First-principles data

| Compound | Case | Theory | Remark | Result |
|---|---|---|---|---|
| (101) face of α-cristobalite (SiO2) bearing 4.9 single silanols (≡Si–OH) per square nanometre | reaction O-H* + SiH2Me2 → O-SiHMe2* + H2 (first ligand exchange), computational cell spanning 1.63 nm^2 | transition-state theory on r2SCAN+rVV10 | this method missed its lab check on barriers | base-10 log of the elementary-step rate constant, in s⁻¹, from the adsorbed initial state at 300 °C -1.2; base-10 log of the elementary-step rate constant, in s⁻¹, from the adsorbed initial state at 400 °C 0.7 |
| H/Ge(111) at a coverage of one H on every top-layer Ge atom | etch step (*Ge)SiI3 → *GeI + SiI2(g) (SiI2 leaving), lateral cell size: 1.25 nm² | transition-state theory on r2SCAN+rVV10 | this method missed its lab check on barriers; the products lie above the transition state | log10 of the first-order rate constant (s⁻¹) for crossing the reaction barrier at 25 °C -11.6; log10 of the first-order rate constant (s⁻¹) for crossing the reaction barrier at 250 °C -1.0; log10 of the first-order rate constant (s⁻¹) for crossing the reaction barrier at 600 °C 4.7 |